{"formula": "zirconium titanate (ZrTiO4)", "sg": "Cmmm, no. 65", "case": "+1.6% biaxial (100) strain at constant perpendicular cell length", "xc": "rigid-ion Morse (force field)", "energy difference ΔE with respect to the unstrained lattice [meV atom⁻¹]": 10.28, "mean in-plane stress σ∥ (positive = tensile) [GPa]": 8.508}
{"formula": "KLaZr2O6", "sg": "Pmma", "case": "+0.75% biaxial strain in the (001) plane", "xc": "GGA-PBE", "energy difference ΔE with respect to the unstrained lattice [meV atom⁻¹]": 1.156, "mean in-plane stress σ∥ (positive = tensile) [GPa]": 1.993}
{"formula": "germanium selenide (GeSe)", "case": "2D sheet, in-plane uniaxial ε = +0.8%, ⊥ shortest lattice translation", "xc": "GGA-PBE", "energy difference ΔE with respect to the unstrained lattice [meV atom⁻¹]": 0.381, "uniaxial stress (tension positive) [N/m]": 0.256}
{"formula": "HfTi3CN3", "sg": "R3m, no. 160", "case": "(0001) plane strained biaxially by +2%", "xc": "GFN1-xTB (tight binding)", "energy difference ΔE with respect to the unstrained lattice [meV atom⁻¹]": 10.72, "mean in-plane stress σ∥ (positive = tensile) [GPa]": 7.390}
{"formula": "CuAl", "sg": "R-3m, no. 166", "case": "(10-10) plane strained biaxially by +1.6%", "xc": "PET-MAD-S 1.6 (machine-learned potential)", "energy difference ΔE with respect to the unstrained lattice [meV atom⁻¹]": 3.986, "mean in-plane stress σ∥ (positive = tensile) [GPa]": 2.948}
{"formula": "AlInCu2O4", "sg": "P-3m1, no. 164", "case": "+2% biaxial (10-10) strain at constant perpendicular cell length", "xc": "GGA-PBEsol", "energy difference ΔE with respect to the unstrained lattice [meV atom⁻¹]": 12.04, "mean in-plane stress σ∥ (positive = tensile) [GPa]": 7.840}
{"formula": "Pt2Mo-type Ni2V", "sg": "Immm, no. 71", "case": "+1.5% uniaxial deformation along [100]", "xc": "PET-OMAD-S (machine-learned potential)", "energy difference ΔE with respect to the unstrained lattice [meV atom⁻¹]": 1.565, "uniaxial stress (tension positive) [GPa]": 2.846}
{"formula": "MgNaAs", "sg": "P4/nmm, no. 129", "case": "-0.5% uniaxial deformation along [100]", "xc": "r²SCAN", "energy difference ΔE with respect to the unstrained lattice [meV atom⁻¹]": 0.140, "uniaxial stress (tension positive) [GPa]": -0.395}
{"formula": "HZO (HfZrO4)", "sg": "Pban, no. 50", "case": "(100) plane strained biaxially by +2%", "xc": "PET-OMAD-S (machine-learned potential)", "energy difference ΔE with respect to the unstrained lattice [meV atom⁻¹]": 10.37, "mean in-plane stress σ∥ (positive = tensile) [GPa]": 7.200}
{"formula": "sodium antimonide (Na3Sb)", "sg": "Pmm2, no. 25", "case": "+1.6% uniaxial deformation along [010]", "xc": "r²SCAN", "energy difference ΔE with respect to the unstrained lattice [meV atom⁻¹]": 1.407, "uniaxial stress (tension positive) [GPa]": 0.768}
{"formula": "SnGeSi4N8", "sg": "Pm, no. 6", "case": "+1.5% uniaxial deformation along [001]", "xc": "GFN1-xTB (tight binding)", "energy difference ΔE with respect to the unstrained lattice [meV atom⁻¹]": 1.476, "uniaxial stress (tension positive) [GPa]": 2.692}
{"formula": "GeSi3O8", "sg": "P3", "case": "+1.6% uniaxial strain along [0001], other dimensions held", "xc": "rigid-ion Morse (force field)", "energy difference ΔE with respect to the unstrained lattice [meV atom⁻¹]": 2.901, "uniaxial stress (tension positive) [GPa]": 3.251}